We ran r2SCAN-D4//ωB97X-D3(BJ) on the gas-phase dissociation 1,2,4,5-C6H2F4 → C6HF4 (SMILES Fc1[c]c(F)c(F)cc1F) + H (parent molecule: 1,2,4,5-tetrafluorobenzene) (remark: not checked against measurements) and found that its bond dissociation energy at 0 K is 4.81 eV. When Ir(OAc)₂ → Ir(OAc) + OAc (gas phase) is calculated with r2SCAN-D4//ωB97X-D3(BJ) (remark: not checked against measurements; a ground state's spin is unsure), the bond dissociation energy at 0 K is 4.93 eV.